{"compound": "added Ru atom in a-Ru50Ta50", "system": "starting positions at the largest voids, after relaxation, mean over sites", "method": "RPBE on r2SCAN geometries", "remark": "not checked against measurements; a learned potential made the glass", "E_sol vs. bulk Ru [eV]": 0.29, "transition-state solution energy for the easiest hop, relative to bulk ruthenium [eV]": 1.34}
{"compound": "an extra W atom in amorphous Ta4N5", "system": "relaxed from the largest voids, mean over sites", "method": "DFT (r2SCAN)", "remark": "not checked against measurements; a learned potential made the glass; the glass settled further at some sites", "E_sol vs. bulk W [eV]": 1.43}
{"compound": "W", "space_group": "Im-3m", "system": "interstitial S, most stable site, S next to 6 W, S taken from H2S with release of H2", "method": "DFT (r2SCAN)", "remark": "not checked against measurements", "dissolution energy neglecting zero-point vibrations [eV]": 6.31, "dissolution energy including zero-point vibrational energy [eV]": 6.26}
{"compound": "added Mg atom in a-MgAl2O4", "system": "in the 0 charge state, mean over the most stable site of each cell", "method": "DFT (r2SCAN)", "remark": "not checked against measurements; a learned potential made the glass; charge or spin leaves the guest in some cells", "E_sol vs. bulk Mg [eV]": 1.06, "formation energy with μ_Mg set to the energy of an isolated Mg atom [eV]": -0.65}
{"compound": "diniobium nitride", "space_group": "No. 162", "system": "Co_N center, lowest-energy inequivalent site", "method": "optB86b-vdW on r2SCAN geometries", "remark": "not checked against measurements", "solution energy of Co relative to bulk Co and N2 [eV]": 5.57}
{"compound": "added Cs atom in a-SiO2", "system": "q = +1, EF = Eg/2 above the VBM, average of the lowest-energy sites of all cells", "method": "DFT (r2SCAN)", "remark": "not checked against measurements; a learned potential made the glass", "E_sol vs. bulk Cs [eV]": -2.66, "formation energy with μ_Cs set to the energy of an isolated Cs atom [eV]": -3.34}
{"compound": "nickel monosilicide", "space_group": "No. 62", "system": "phosphorus trapped by the silicon vacancy, P coordinated by 6 Ni and 2 Si, vacancy formation energy included, P from PH3 releasing H2, removed Si referenced to elemental Si", "method": "DFT (r2SCAN)", "remark": "not checked against measurements", "dissolution energy neglecting zero-point vibrations [eV]": 0.18, "dissolution energy including zero-point vibrational energy [eV]": -0.01}
{"compound": "BPSG oxide with atomic ratios B/Si = 3/14 and P/Si = 2/14 (simulation cell Si28B6P4O75)", "system": "one HF molecule, at the minimum-energy site of one simulation cell, centre 2.1 Å from the closest atom of the guest-free glass, closest contact H···O = 1.39 Å", "method": "PBE0-D3(BJ) on r2SCAN+rVV10 geometries", "remark": "not checked against measurements; the glass is a bond-switching model; for the intact gas, which may also react with the glass", "solution energy E_sol (gas-phase reference, negative = bound) [eV]": -0.55}